First-principles data

DFT (r2SCAN) gives hcp Ru Σ7 (21-30)[0001] symmetrical tilt grain boundary with Y impurity (solute swapped for a Ru atom 2.7 Å from the plane of the boundary, one per 0.61 nm² of boundary area) (remark: this method missed its lab check) an impurity segregation energy with respect to the substitutional position in bulk Ru (negative = attractive) of -2.36 eV.